Computed values

formula & space group & system & method & electron work function [eV] & observed \\
\hline
ReGe$_2$ & C2/m & (100) surface, 4.0 Å film & r²SCAN+D3(BJ) & 4.61 & - \\
Nb$_2$AlC MAX phase & P6$_3$/mmc & (10-10) surface, 13.5 Å film & DFT-PBEsol & 4.08 & - \\
Li3Au & Fm-3m & (110) surface, 11.0 Å film & DFT-PBEsol & 3.31 & - \\
CuSnO2 & P4mm & sheet, 1 layer & LDA+U & 5.49 & - \\
AuGa$_2$ & Fm-3m & (111) surface, 14.1 Å film & DFT-r2SCAN & 4.40 & - \\
PdSeS & Pca21 & (100) surface, 11.5 Å film & DFT-PBE & 4.72 & - \\
Pd2Ni3 & - & (100) film, about 7 Å thick ({211} on the underlying cubic axes), with In for the outermost Pd & PW91 & 4.42 & - \\
CaSiGe & R3m & (11-20) surface, 7.8 Å film & DFT-r2SCAN & 3.17 & - \\
NbMnGe4 & C2/m & (100) surface, 4.2 Å film & DFT-PBE & 4.55 & - \\
Mg$_2$Zn & C2/c & (001) surface, 12.4 Å film & DFT (LDA) & 4.02 & - \\
ScNb & P-6m2 & (11-20) surface, 4.6 Å film & DFT-PBE & 3.27 & - \\
layered LiCoO2 & R-3m & (11-20) surface, 4.2 Å film & RPBE & 4.09 & LiCoO2 (R-3m): work function = 4.36 eV (p-type) \\
HfZrTiN$_3$ & Imm2 & (010) surface, 4.5 Å film & DFT-PBE & 2.62 & - \\
In & - & (110)-cut slab, about 13 Å thick & PW91 & 3.82 & - \\
Ta$_2$V$_3$Si & P6$_3$/mmc & (10-10) surface, 12.7 Å film & DFT-PBEsol & 4.39 & - \\
Sb$_2$S$_3$ & - & substitutional Sn impurity at the Sb site (SnSb) (3-fold site) in a sheet, 1 in 12 & AM05 & 5.51 & - \\